First-principles data

At the DFT (r2SCAN) level, layered hexagonal Al0.75Sc0.25N doped with 4.17 cat% In, held flat (fully relaxed Al34Sc12In2N48 supercell, one special quasi-random structure) (remark: not checked against measurements) shows a lattice constant a of 3.415 Å and a lattice constant c of 4.300 Å.
According to transition-state theory on optB88-vdW//r2SCAN+rVV10 (no better than guessing on published processes), the initial uptake of (ethylcyclopentadienyl)(pyrrolyl)ruthenium with no inhibitor on TiN(111), with a full layer of O in the places of the next N, and H on one O in three versus amorphous SiO2 with 4.1 OH per nm² (precursor at 10 Pa) (remark: r2SCAN+rVV10 missed its lab check on sticking probabilities; first steps on ideal surfaces, not a film's selectivity; one patch of a glass that a learned potential made; the limits are for a further step that takes 1 s or no time; the slab has a lower form; this approach missed its lab check on selectivity; uptake on SiO2 is rough; uptake on oxidised TiN may be too high) has a lower limit of log10 of the uptake rate on oxidised TiN over that on SiO2 (150 °C) of -5.9, a lower limit of log10 of the uptake rate on oxidised TiN over that on SiO2 (250 °C) of -5.7, a upper limit of log10 of the uptake rate on oxidised TiN over that on SiO2 (150 °C) of 0.0 and a upper limit of log10 of the uptake rate on oxidised TiN over that on SiO2 (250 °C) of -3.3.
At the DFT (r2SCAN) level, C at the Σ3 STGB (boundary plane (111), tilt axis [1-10]) in bcc Mo (interstitial solute, areal density 5.82 nm⁻²) shows a shortest C-Mo distance of 2.11 Å, a Bader charge of the C solute of -1.52 e and an expansion normal to the boundary, relative to the clean one of 0.18 Å.
According to PBEsol on r2SCAN+rVV10 geometries, rutile TiO2 with 1 Al for Ti and 1 Ta for Ti in 8 formula units (lowest arrangement found, (110) film clamped to the lattice of SnO2, space group Cm, the ideal rutile cell's axes a ≤ b) (remark: not checked against measurements; functionals give different space groups; for one orientation of the dopants) has a mean Born effective charge of Ta along a of 6.80 e, a mean Born effective charge of Ta along b of 6.80 e, a mean Born effective charge of Ta along c of 6.45 e, a mean Born effective charge of O along a of -2.75 e, a mean Born effective charge of O along b of -2.75 e and a mean Born effective charge of O along c of -2.89 e.
According to r2SCAN on HSE06 geometries, Sb on Al's site in α-Al2O3 (R-3c) (charge +1, spin 1/2, about C3 symmetry) (remark: this charge is never the stable one) has a net spin on all the Al atoms of 0.00 electrons, a net spin on all the O atoms of 0.66 electrons and a net spin on all the Sb atoms of 0.34 electrons.
According to r2SCAN+rVV10, one Co atom on free-standing monolayer 1T-ZrS2 with one S vacancy in the upper face (where it lands from above) (remark: the spin state depends on the k-mesh) has a Hirshfeld moment of Co of 1.99 μB and a net spin moment of 3 μB.
At the DFT-PBEsol level, a random distribution of nickel vacancies in orthorhombic dinickel silicide (Pnma) (12.0 defects per 100 lattice sites, i.e. 18% of the Ni sublattice) shows a density of 6.82 g/cm³ and a volume change from the perfect crystal with as many sites (uncertain by 0.5 points or more) of -4.6 %.
At the transition-state theory on RPBE//r2SCAN+rVV10 level, the reaction O-H* + ZrCl4 → O-ZrCl3* + HCl (first ligand exchange) on hydroxylated β-Ga2O3(010) surface (5.8 terminal OH nm⁻², 5.8 bridging OH nm⁻²) (surface cell area 1.37 nm²) (remark: r2SCAN+rVV10 missed its lab check on barriers; other bonds change too; the products lie above the transition state) shows a log10 of the rate constant of crossing the barrier in s⁻¹ (from the adsorbed state, 100 °C) of -1.3, a log10 of the rate constant of crossing the barrier in s⁻¹ (from the adsorbed state, 200 °C) of 1.6, a log10 of the rate constant of crossing the barrier in s⁻¹ (from the adsorbed state, 300 °C) of 3.4 and a log10 of the rate constant of crossing the barrier in s⁻¹ (from the adsorbed state, 400 °C) of 4.8.
According to LDA + Kubo-Greenwood on PBEsol geometries, H randomly substituted for N in cubic zirconium nitride (Fm-3m) (N-site fraction 12%, overall site fraction 5.8/100, no phonons, direction-averaged) (remark: not checked against measurements) has a residual resistivity of 65.6 μΩ cm and a residual resistivity per defect concentration of 11 μΩ cm per % of sites.
At the r2SCAN + defect scattering theory level, off-center Cl on the Al site in cubic Al2Lu (Fd-3m) (remark: not checked against measurements) shows a residual resistivity in the dilute limit of 30.4 μΩ cm per at.%.
According to LAK on r2SCAN geometries, a Zn atom (neighbours O at 1.94, 1.96 and 1.97 Å; nearest metal Zn at 2.69 Å; 2.0 Å from the defect) at an O vacancy (charge +1; the missing O was bonded to 4 Zn; nearest metals Zn at 1.7 Å, Zn at 2.0 Å, Zn at 2.4 Å, Zn at 2.5 Å and Zn at 3.4 Å) in a-InZnO (In:Zn = 1:3) (remark: not checked against measurements; a learned potential made the glass; the isotropic part lacks core polarization; this form is never the stable one in HSE06) has an isotropic ⁶⁷Zn hyperfine coupling of 161 MHz, a principal ⁶⁷Zn hyperfine value (smallest in size) of 150 MHz, a principal ⁶⁷Zn hyperfine value (middle in size) of 153 MHz and a principal ⁶⁷Zn hyperfine value (largest in size) of 179 MHz.
At the DFT (r2SCAN) level, an O atom (bonded to 3 In and 1 Zn; 3.71 Å from the defect) at interstitial H (charge +1; as a hydroxyl; nearest metals In at 2.6 Å, Zn at 2.6 Å, In at 2.7 Å, In at 3.1 Å and In at 3.2 Å) in a-InZnO (In:Zn = 2:1) (remark: such values missed their lab check; a learned potential made the glass; includes a lasting rearrangement of the glass) shows a quadrupole coupling C_Q of ¹⁷O of -3.31 MHz and a field-gradient asymmetry η of 0.42.
According to DFT (r2SCAN), the full screw dislocation in cubic gallium phosphide (F-43m) (Burgers vector 1/2⟨110⟩, line along ⟨110⟩, core structure: shuffle set, in the middle of a six-membered ring, dipole array with cores 19 Å apart) (remark: not checked against measurements) has a shortest Ga-P bond (at the core) of 2.28 Å and a longest Ga-P bond (at the core) of 2.60 Å.
At the rev-vdW-DF2 level, Cl substituting for one Si atom at a depth of 1.9 Å in Si-terminated PtSi(011) (cell edges b₀ < a₀ < c₀) (remark: metastable, as a structure with a displaced host atom lies over 1 eV lower) shows a height of Cl above the clean surface's top atoms of -1.84 Å, a displacement of Cl from the lattice site of 0.58 Å, a distance from Cl to the nearest Pt of 2.55 Å, a distance from Cl to the nearest Si of 3.07 Å, a Bader charge of Cl of -0.39 e and a largest displacement of a host atom of 0.88 Å.
According to binary-encounter-Bethe (BEB) theory on Hartree-Fock orbitals with an ωB97M-V threshold, gaseous MgH(NHMe) (name: hydrido(methylamido)magnesium) (remark: not checked against measurements) has a total electron-impact ionization cross section at 70 eV of 8.99 Å², a total electron-impact ionization cross section at 100 eV of 8.50 Å², a total electron-impact ionization cross section at 200 eV of 6.49 Å², a total electron-impact ionization cross section at 500 eV of 3.70 Å² and a total electron-impact ionization cross section at 1000 eV of 2.21 Å².
At the CCSD(T)//ωB97X-D3(BJ) level, the oxidative addition reaction RhCl(PF3) + CH4 → RhH(CH3)Cl(PF3) in the gas phase (remark: the same calculation in ωB97M-V missed its lab check on activation energies; its basis overbinds saddles with such heavy atoms, so the barrier is probably too low) shows an activation enthalpy at 298 K (from separated reactants, triplet path) of 88.4 kJ/mol.
At the RPBE on rescaled PBEsol geometries level, the (3 -1 1) face of cubic titanium nitride (Fm-3m) (off-axis (100), non-reconstructed, step termination of second-lowest PBEsol energy at midpoint μ, min. coordination 3 at Ti, N deficiency of 0.5 atoms/period after accounting for bulk and terraces) (remark: not checked against measurements) shows a surface energy (chemical potentials midway between the pure elements' limits) of 2.30 J/m2.
According to r2SCAN+rVV10, a full inhibitor layer of 1,2-ethanedithiol (bound by ethanedithiol → C2H5S2* + H*, opening a bond of the surface) on OH-terminated amorphous SiO2 (4.1 OH nm⁻²) (grafting density 3.4 molecules/nm², 1.45 nm² simulation cell) (remark: this method missed its lab check on layers' densities and losses; one patch of a glass that a learned potential made; sensitive to the site; the slab has a lower form; this layer may not form) has a mean reaction energy per molecule of -0.43 eV and a reaction energy of putting back the most weakly held molecule of -0.36 eV.
According to ωB97M-V//r2SCAN+rVV10, the etch reaction InF3(s) + 3 HCl(g) → InCl3(g) + 3 HF(g) of bulk solid phase of InF3 (R-3c) (remark: only r2SCAN+rVV10 has a lab check's verdict) has an overall reaction energy per atom removed of 1.59 eV.
According to DFT-PBEsol, Mg on Ir's site in fcc Ir (Fm-3m) (remark: this method missed its lab check) has a change in formation energy at a hydrostatic volume change of -1.5% of 20 meV, a change in formation energy at a hydrostatic volume change of +1.5% of -30 meV, a change in formation energy at -2% biaxial strain in the (111) plane of 8 meV, a change in formation energy at +2% biaxial strain in the (111) plane of -88 meV, a change in formation energy at -1% strain under uniaxial stress along [100] of 4 meV and a change in formation energy at +1% strain under uniaxial stress along [100] of -11 meV.
At the ωB97X-D3(BJ) level, an intermediate in the gas-phase reaction RhCl(CO)2 + Si2H6 → Rh(SiH3)(CO)2 + SiH3Cl (singlet, whose only reacting bonds are the old Rh-Cl and the new Rh-Si, off the path) shows an entropy at 298 K and 1 bar relative to the separated reactants of -173.5 J/(mol K), a Rh-Si distance (additional bond between the two reactants) of 2.33 Å, a Rh-Si Mayer bond order (additional bond between the two reactants) of 0.90 and a total Hirshfeld charge on the first reactant's atoms of 0.07 e.
According to LAK on r2SCAN geometries, an H atom (neighbours Zn at 1.64 Å (which has 3 O), In at 1.83 Å (5 O); nearest O at 2.67 and 2.83 Å) at interstitial H (charge -1; as H on metal; nearest metals Zn at 1.6 Å, In at 1.8 Å, In at 3.2 Å, In at 3.4 Å and Ga at 3.5 Å) in In-Ga-Zn oxide (amorphous, 2:1:1 metal atomic ratio) (remark: such values missed their lab check, which had only other elements; a learned potential made the glass; usually not the lowest form at this charge; includes a lasting rearrangement of the glass) has a quadrupole coupling C_Q of ²H of 0.084 MHz and a field-gradient asymmetry η of 0.14.
According to PBEsol + a wind-force scattering model, the hop of a single Zr impurity into an adjacent Ru vacancy in hexagonal ruthenium (P6_3/mmc) (migration path of 2.7 Å, initial-to-final site vector (1, 1, 0) in crystal coordinates) (remark: the same calculation in r2SCAN missed its lab check; its sign is often wrong in transition metals) has an electron-wind coefficient K, the wind's effective charge times the resistivity (negative if pushed along the electron flow) (current along the jump) of 51 μΩ cm.
According to binary-encounter-Bethe (BEB) theory on Hartree-Fock orbitals with an ωB97M-V threshold, gaseous SnOF (name: fluorooxotin) (remark: not checked against measurements) has a total electron-impact ionization cross section at 12 eV of 0.145 Å², a total electron-impact ionization cross section at 15 eV of 0.577 Å², a total electron-impact ionization cross section at 20 eV of 1.66 Å², a total electron-impact ionization cross section at 30 eV of 3.42 Å², a total electron-impact ionization cross section at 50 eV of 4.98 Å² and a total electron-impact ionization cross section at 70 eV of 5.46 Å².